neutral N atom interacting with a neutral K atom in vacuum, collision: head-on, energy: CM frame, electronic state: lowest found by scalar-relativistic ωB97M-V (remark: not checked against measurements) => classical turning point at 1000 eV 0.334 Å, classical turning point at 3000 eV 0.2022 Å
cyclo[CH₂CH₂CHCHCH](ad) → HCp(ad) + H(ad) on NbSi₂(101̄2) (Si-terminated) by harmonic transition-state theory on rev-vdW-DF2 (remark: this method missed its lab check on barriers; the surface itself rearranges; the barrier may be far too high, as the path may not begin at the reactant's lowest pose) => lg(k_fwd/s⁻¹) at 200 °C 0.5, lg(k_fwd/s⁻¹) at 300 °C 2.8, lg(k_fwd/s⁻¹) at 400 °C 4.4, 300 °C reverse rate constant per site at unit coverages, log10(k/s⁻¹) 2.7
the gas-phase reaction Zr(CH3O)(MeCp)2(CH3) → Zr(HCHO)(MeCp)2 + CH4 by PBE0-D3(BJ) => abs(ν_imag) at the TS 1178 cm⁻¹, C-H separation at the saddle point for the dissociating bond 1.585 Å, Zr-C separation at the saddle point for the dissociating bond 2.506 Å, C-H separation at the saddle point for the nascent bond 1.394 Å
solid Ga(PMe3)ClH2, P21 molecular crystal, primitive cell of 2 formula units by rev-vdW-DF2 => average length of the Ga–Cl bonds 2.297 Å, average length of the Ga–P bonds 2.405 Å, smallest intermolecular Cl–H separation 2.66 Å, minimum intermolecular H–H distance 2.50 Å, smallest intermolecular Cl–C separation 3.70 Å, smallest intermolecular Ga–Cl separation 3.91 Å
scission of surface-bound Ti(HI)NI₂ into surface-bound TiNI₂ and HI on the N/Ti termination of TiN(100) by optB88-vdW//rev-vdW-DF2 (remark: the same calculation in rev-vdW-DF2 missed its lab check; a bond is so stretched that an adsorbate may be little more than its pieces) => intrinsic activation energy of the surface step, from the adsorbed reactant 0.21 eV
neutral B atom interacting with a neutral Sc atom in vacuum, lowest electronic state found, relative to the separated-atom limit by scalar-relativistic MP2 (remark: not checked against measurements) => interaction potential at an internuclear distance of 0.35 Å 714.3 eV, interaction potential at an internuclear distance of 0.4 Å 512.6 eV, interaction potential at an internuclear distance of 0.45 Å 380.9 eV, interaction potential at an internuclear distance of 0.5 Å 290.9 eV, interaction potential at an internuclear distance of 0.6 Å 175.5 eV, interaction potential at an internuclear distance of 0.7 Å 104.2 eV
clean Ru(0001), reaction Hf(NMe2)4 → Hf(NMe2)3* + NMe2* (Hf(NMe2)4 = tetrakis(dimethylamido)hafnium) at a full inhibitor layer of acetylacetone (enol) (bound by Hacac → C5H7O2* + ½ H2; 2.5 per nm²), 1.57 nm² supercell, gas pressure 10 Pa by transition-state theory on rev-vdW-DF2//r2SCAN+rVV10 (remark: not checked against measurements; from a constrained structure, not a true saddle; other bonds change too; the inhibitors move aside, over an unknown barrier; with estimated vibrations) => log10(net TOF / s⁻¹) at 150 °C, without competing reactions -16.1, log10(net TOF / s⁻¹) at 250 °C, without competing reactions -14.3, log10(net TOF / s⁻¹) at 350 °C, without competing reactions -13.0
bare alpha-Al₂O₃ (0001), F atom (bonded to B; one of 2 alike) of intact adsorbed BF3, coverage 0.73 × 10¹⁴ cm⁻² by PBEsol ΔSCF on r2SCAN+rVV10 geometries (remark: not checked against measurements; partly dissociated, with a bond stretched by over 18%) => F 1s core-level shift with respect to B-bound F in gaseous BF₃ -3.45 eV